Simulation summary

We ran r2SCAN+rVV10 on a Si atom (bonded to 2 Cl, and to O and Ir of the surface) of intact adsorbed SiCl2 on Ir(111)-(2×2) with 0.25 ML of O in fcc sites (at a coverage of 0.98/nm²) (remark: a bond of the surface opens) and found that its distance from Si to its nearest bonded Cl neighbour is 2.03 angstrom, its longest Si–Cl bond length is 2.19 angstrom, its Si–O bond length to the surface is 1.62 angstrom, its Si–Ir bond length to the surface is 2.32 angstrom and its z − z(top heavy atom of the adsorbate-free surface) is 0.9 angstrom.
We ran r2SCAN+rVV10 on a Si atom (in Cl3Si; bonded to 3 Cl, and to Si of the surface) of the adsorbed product of the step SiCl3* → SiCl2* + Cl* (earlier: Si2Cl6 dissociates at its bond to SiCl3; SiCl3 = trichlorosilyl) on bare (100)-oriented silicon surface with asymmetric dimers in a primitive (2×2) pattern (at a coverage of 0.85/nm²) (remark: the product may have lower forms) and found that its distance from Si to its nearest bonded Cl neighbour is 2.03 angstrom, its longest Si–Cl bond length is 2.07 angstrom, its d(Si–Si) to the surface is 2.36 angstrom and its z − z(top heavy atom of the adsorbate-free surface) is 1.7 angstrom.